First-principles data

TeSe5 [C2] by PET-OMAD-S (machine-learned potential) → shear modulus (Hill average) 23.31 GPa, Young's modulus (Hill average) 55.17 GPa, highest zone-centre vibration of the computed cell 214.3 cm⁻¹, energy of mixing from Te and Se in the P3121 structure -3.306 meV/atom, Poisson's ratio (Hill average) 0.184, longitudinal speed of sound in a polycrystal 3.242 km/s
LuInV2O8 [I-4] by PET-OMAD-S (machine-learned potential) → shear modulus (Hill average) 54.39 GPa, Young's modulus (Hill average) 145.3 GPa, highest zone-centre vibration of the computed cell 792.6 cm⁻¹, energy of mixing from LuVO4 and InVO4 in the I41/a structure 2.293 meV/atom, Poisson's ratio (Hill average) 0.336, longitudinal speed of sound in a polycrystal 5.819 km/s
InAl7N5AsP2 [No. 6] by MACE-MPA-0 (machine-learned potential) → shear modulus (Hill average) 49.21 GPa, Young's modulus (Hill average) 130.4 GPa, highest zone-centre vibration of the computed cell 697.6 cm⁻¹, energy of mixing from InAl7N5P3 and InAl7N5As3 in the Pm structure -2.027 meV/atom, Poisson's ratio (Hill average) 0.326, Vickers hardness (empirical estimate) 7.430 GPa
Cs2LiAlCl6 [No. 225] by DFT-PBEsol → shear modulus (Hill average) 12.82 GPa, Young's modulus (Hill average) 32.85 GPa, elastic constant C11 34.64 GPa, elastic constant C12 20.23 GPa, elastic constant C44 18.85 GPa
Pb2Sn2SeS2Te [No. 8] by DFT-PBEsol → shear modulus (Hill average) 27.39 GPa, Young's modulus (Hill average) 69.28 GPa, highest zone-centre vibration of the computed cell 187.8 cm⁻¹, energy of mixing from Pb2Sn2S3Te and Pb2Sn2Se3Te in the Cm structure -1.434 meV/atom, Poisson's ratio (Hill average) 0.265, longitudinal speed of sound in a polycrystal 3.484 km/s
ScTi3 [No. 63] by PET-OMat-S (machine-learned potential) → shear modulus (Hill average) 54.84 GPa, Young's modulus (Hill average) 135.3 GPa, Poisson's ratio (Hill average) 0.234, longitudinal speed of sound in a polycrystal 6.164 km/s, transverse speed of sound in a polycrystal 3.634 km/s, elastic Debye temperature 450.5 K
Ga4AlP4As [No. 44] by MACE-MPA-0 (machine-learned potential) → shear modulus (Hill average) 41.90 GPa, Young's modulus (Hill average) 107.3 GPa, Poisson's ratio (Hill average) 0.281, Vickers hardness (empirical estimate) 6.327 GPa, longitudinal speed of sound in a polycrystal 5.922 km/s, transverse speed of sound in a polycrystal 3.269 km/s
La3MoO6 [R-3] by CHGNet 0.3.0 (machine-learned potential) (remark: not the ground state; doubtful: it relaxed to a cell whose proportions differ from the given one's by over 8%) → shear modulus (Hill average) 35.36 GPa, Young's modulus (Hill average) 95.94 GPa, elastic constant C11 174.0 GPa, elastic constant C12 91.81 GPa, elastic constant C13 86.91 GPa, elastic constant C33 135.5 GPa
SrSnN2O8 [No. 12] by SevenNet-l3i5 (machine-learned potential) (remark: doubtful: the cell is unstable against strain in DFT) → shear modulus (Hill average) 28.93 GPa, Young's modulus (Hill average) 76.87 GPa, Poisson's ratio (Hill average) 0.329, longitudinal speed of sound in a polycrystal 5.327 km/s, transverse speed of sound in a polycrystal 2.692 km/s, elastic Debye temperature 386.5 K
CaPdTe [F-43m] by PET-OMat-S (machine-learned potential) → shear modulus (Hill average) 25.29 GPa, Young's modulus (Hill average) 66.55 GPa, elastic constant C11 90.22 GPa, elastic constant C12 45.09 GPa, elastic constant C44 27.29 GPa, Poisson's ratio (Hill average) 0.316
Mn5Ga [Cmmm] by MACE-MPA-0 (machine-learned potential) (remark: doubtful: it relaxed to a cell whose proportions differ from the given one's by over 8%) → shear modulus (Hill average) 74.12 GPa, Young's modulus (Hill average) 192.6 GPa, Poisson's ratio (Hill average) 0.299, longitudinal speed of sound in a polycrystal 5.664 km/s, transverse speed of sound in a polycrystal 3.033 km/s, elastic Debye temperature 442.6 K
In3GaAlAs2Sb3 [No. 8] by DFT-PBEsol → shear modulus (Hill average) 26.28 GPa, Young's modulus (Hill average) 67.29 GPa, highest zone-centre vibration of the computed cell 306.2 cm⁻¹, energy of mixing from Ga4AlAs2Sb3 and In4AlAs2Sb3 in the Cm structure 1.887 meV/atom, Poisson's ratio (Hill average) 0.280, Vickers hardness (empirical estimate) 3.969 GPa
Rb2PdF3I [No. 38] by PET-MAD-S 1.6+D3(BJ) (machine-learned potential) → shear modulus (Hill average) 12.25 GPa, Young's modulus (Hill average) 31.91 GPa, Poisson's ratio (Hill average) 0.303, longitudinal speed of sound in a polycrystal 3.004 km/s, transverse speed of sound in a polycrystal 1.597 km/s, elastic Debye temperature 187.4 K
BaSrCl4 [P4/nmm], 2 + 2 superlattice by DFT-PBEsol → shear modulus (Hill average) 13.55 GPa, Young's modulus (Hill average) 36.09 GPa, Poisson's ratio (Hill average) 0.332, longitudinal speed of sound in a polycrystal 3.955 km/s, transverse speed of sound in a polycrystal 1.984 km/s, elastic Debye temperature 214.4 K
MgAgCu2 [I4/mmm] by MACE-MPA-0 (machine-learned potential) → shear modulus (Hill average) 34.41 GPa, Young's modulus (Hill average) 91.14 GPa, elastic constant C11 108.4 GPa, elastic constant C12 73.38 GPa, elastic constant C13 76.42 GPa, elastic constant C33 109.4 GPa
TaNbRu4Pt2 [I4/mmm] by SevenNet-0 (machine-learned potential) → shear modulus (Hill average) 54.72 GPa, Young's modulus (Hill average) 154.3 GPa, elastic constant C11 380.9 GPa, elastic constant C12 238.9 GPa, elastic constant C13 253.6 GPa, elastic constant C33 331.1 GPa
Ba2BiNbO6 [C2/m] by MACE-MPA-0 (machine-learned potential) → shear modulus (Hill average) 29.57 GPa, Young's modulus (Hill average) 82.26 GPa, Poisson's ratio (Hill average) 0.391, longitudinal speed of sound in a polycrystal 4.928 km/s, transverse speed of sound in a polycrystal 2.085 km/s, elastic Debye temperature 276.1 K
CaYRh2 [P4/mmm] by PET-OMat-S (machine-learned potential) → shear modulus (Hill average) 35.80 GPa, Young's modulus (Hill average) 93.32 GPa, elastic constant C11 144.2 GPa, elastic constant C12 51.69 GPa, elastic constant C13 46.10 GPa, elastic constant C33 135.9 GPa
Co4FeRu3 [No. 229] by SevenNet-l3i5 (machine-learned potential) (remark: doubtful: the cell is unstable against strain in DFT) → shear modulus (Hill average) 55.90 GPa, Young's modulus (Hill average) 156.8 GPa, elastic constant C11 274.9 GPa, elastic constant C12 265.1 GPa, elastic constant C44 163.3 GPa, Poisson's ratio (Hill average) 0.403
LaZrGe [No. 129] by PET-OMat-S (machine-learned potential) → shear modulus (Hill average) 18.31 GPa, Young's modulus (Hill average) 49.46 GPa, elastic constant C11 91.87 GPa, elastic constant C12 57.84 GPa, elastic constant C13 35.31 GPa, elastic constant C33 68.82 GPa
ordered Hg0.5Zn0.5S [No. 156] by PET-OMAD-S (machine-learned potential) → shear modulus (Hill average) 22.01 GPa, Young's modulus (Hill average) 59.31 GPa, elastic constant C11 88.59 GPa, elastic constant C12 49.13 GPa, elastic constant C13 47.09 GPa, elastic constant C33 124.9 GPa
K2YO6Br [Fm-3m] by MACE-MPA-0 (machine-learned potential) → shear modulus (Hill average) 59.61 GPa, Young's modulus (Hill average) 149.8 GPa, elastic constant C11 215.0 GPa, elastic constant C12 46.35 GPa, elastic constant C44 47.13 GPa, Poisson's ratio (Hill average) 0.257
In3AlAs2Sb2 [No. 25] by DFT-PBEsol → shear modulus (Hill average) 24.45 GPa, Young's modulus (Hill average) 63.25 GPa, Poisson's ratio (Hill average) 0.294, Vickers hardness (empirical estimate) 3.692 GPa, longitudinal speed of sound in a polycrystal 3.968 km/s, transverse speed of sound in a polycrystal 2.145 km/s
Mo2ZrCN2 [P3m1] by PET-MAD-S 1.6 (machine-learned potential) → shear modulus (Hill average) 67.47 GPa, Young's modulus (Hill average) 186.4 GPa, elastic constant C11 379.5 GPa, elastic constant C12 183.3 GPa, elastic constant C13 220.4 GPa, elastic constant C33 347.9 GPa